r2SCAN run on LaMg7Zn5 in Imm2, No. 44 finished: calculated band gap = 0.0 eV
r²SCAN + spin-orbit coupling run on Ca2NiRh4As3 in P-4m2, No. 115 finished: anisotropy constant K = -0.34 MJ/m³, magnetic anisotropy energy (MAE) = -0.36 meV per magnetic atom, spin-only magnetisation = 0.07 T